AuGa, (001) film, about 10 Å thick, with Zn for the outermost Ga; DFT (PBE); mean distance to the nearest neighbour 2.621 Å; height between the outermost atoms 8.094 Å; distance from a replaced site to the nearest atom of the rest of the film 2.573 Å
IrCo2NiAl4 [Pmmm], Cu_Co (site 1 of 2), 12.5% Cu doping; DFT-LDA; density of states within about 0.4 eV of the Fermi level 0.449 states/eV per atom; net spin moment of the cell 0.001 μB; largest spin moment on one atom 0.001 μB
GaAl5As6 [C2/m], (100) surface, 13.4 Å thick film; DFT (PBE); surface energy 0.52 J/m²
GeBiSbTe4 [R3m]; r²SCAN+rVV10; hole mass (harmonic mean over directions) 0.118 m_e
MgFeF4 [Cmmm], (100) surface, 6.7 Å film; r2SCAN meta-GGA; magnetic moment 0.67 μB per atom
NbWSe3Te [P3m1], Sb_Se (site 3 of 3), -1% biaxial strain in the (0001) plane, 1/12 doping; rev-vdW-DF2; lattice constant a 3.401 Å; lattice constant c 13.15 Å; mean distance from the doped site to its 3 nearest neighbours 2.771 Å; change in volume per atom -0.279 %
W2MoSi6 [C2/m]; r2SCAN meta-GGA; lattice constant a 8.443 Å; lattice constant b 3.206 Å; lattice constant c 9.634 Å
ZnGa2O4 spinel, N_O, 6.25% N doping; DFT-LDA; net spin moment of the cell 1 μB; largest spin moment on one atom 0.211 μB
InGaAlAs3 [P3m1], (11-20) surface, 10.4 Å thick film; SCAN (remark: doubtful: it includes the strain energy of another functional's geometry); surface energy 0.66 J/m²
Ga12TeS5Se6 [P31m]; PBE+D3(BJ); formation energy -0.60 eV per atom
CdSnS2 [P4/mmm], (110) surface, 5.6 Å thick film; PET-OMat-S (machine-learned potential); surface energy 0.14 J/m²
WMoAs2I2 [Pm], sheet, 1 monolayer; PBE+D3(BJ); formation energy 0.07 eV per atom
GaAlNP [P3m1], (11-20) surface, 5.3 Å thick film; WC; ionization energy 5.39 eV
HfTa2NbC4 [C2/m], neutral Hf-on-Ta antisite, 32-atom cell, from the pure elements; BLYP (remark: doubtful: it includes the strain energy of another functional's geometry); formation energy -0.60 eV
Zr2TiSnS8 [C2/m], V_S (q = 0) (next to 1 Sn and 2 Zr), 24 atoms per supercell, pure elements as reference; DFT (PBE); formation energy 1.08 eV
Sc5AlN6 [C2/m]; DFT (PBE); calculated band gap 0.22 eV